Calculated properties

cubic AgCuAl6 [Fm-3m] was studied in TM (remark: doubtful), where its density of states within about 0.4 eV of the Fermi energy equals 0.394 states/eV per atom.

Within DFT-LDA, the Bi_V defect in a sheet of TiV2Se6 (substitution level 1/6) is found to have a density of states within about 0.4 eV of the Fermi energy of 0.577 states/eV per atom, a spin polarization near EF of -1.98 %, a net spin magnetisation per cell of 0.788 μB and a highest spin moment of any atom of 0.505 μB.

Within DFT (r2SCAN), a vanadium substitutional on tantalum in orthorhombic TaB [Cmcm] (substitution level 1/14) is found to have a density of states within about 0.4 eV of the Fermi energy of 0.212 states/eV per atom.

Within optPBE-vdW, the neutral B_i defect in cubic Ni7Al [Fm-3m] (calculated in a cell of 32 atoms) is found to have a density of states within about 0.4 eV of the Fermi energy of 1.272 states/eV per atom, a spin polarization near EF of -26.26 % and a highest spin moment of any atom of 0.358 μB.

Within DFT (PBEsol), the Al_Fe defect in full-Heusler FeCo2Ga (substitution level 1/8) is found to have a density of states within about 0.4 eV of the Fermi energy of 0.472 states/eV per atom, a spin polarization near EF of 1.68 %, a net spin magnetisation per cell of 35.18 μB and a highest spin moment of any atom of 2.773 μB.

Cd substituting for Sb (site 2 of 3) in Ba2Rh3PdSb4 [C222] (1 in 12) was studied in HSE12s, where its density of states within about 0.4 eV of the Fermi energy equals 0.449 states/eV per atom.

Within DFT (PBEsol), monoclinic WNi3Ru [Cm] is found to have a density of states within about 0.4 eV of the Fermi energy of 1.216 states/eV per atom and a mixing enthalpy with respect to I4/m WNi4 and I4/m WRu4 of 59.12 meV per atom.

PdCu5 [Cmmm] was studied in hybrid DFT (HSE06), where its density of states within about 0.4 eV of the Fermi energy equals 0.222 states/eV per atom.

Sb substituting for Sn (site 3 of 3) in SnSi3 [Pm] (1 in 6) was studied in hybrid DFT (HSE06), where its density of states within about 0.4 eV of the Fermi energy equals 0.180 states/eV per atom.

Mg2YCu2Ge2 [R-3m] was studied in DFT-LDA, where its density of states within about 0.4 eV of the Fermi energy equals 0.230 states/eV per atom.

The neutral Ge_i defect in trigonal CoNi6Ge4 [P3m1] (calculated in a cell of 33 atoms) was studied in DFT (r2SCAN) (remark: doubtful: the average over energy may be far from the value at the Fermi level itself, and can even change the other way), where its density of states within about 0.4 eV of the Fermi energy equals 0.518 states/eV per atom.

The Si_Ge defect (5-fold site) in tetragonal LaNiGe3 [I4mm] (substitution level 1/15) was studied in hybrid DFT (HSE06), where its density of states within about 0.4 eV of the Fermi energy equals 0.201 states/eV per atom.

Within DFT (PBEsol), orthorhombic Ba2Sr6Mg [Immm] is found to have a density of states within about 0.4 eV of the Fermi energy of 1.234 states/eV per atom and a mixing enthalpy with respect to I4/mmm Ba8Mg and I4/mmm Sr8Mg of 3.845 meV per atom.

Within DFT-LDA, orthorhombic NaBaNb2O6 [Cmmm] is found to have a density of states within about 0.4 eV of the Fermi energy of 0.177 states/eV per atom.

Within DFT (r2SCAN), Ag substituting for Cu in SrNiCuSi [P-6m2] (1 in 8) is found to have a density of states within about 0.4 eV of the Fermi energy of 0.465 states/eV per atom.

Within DFT (r2SCAN), PtPdSi [Pm] is found to have a density of states within about 0.4 eV of the Fermi energy of 0.205 states/eV per atom.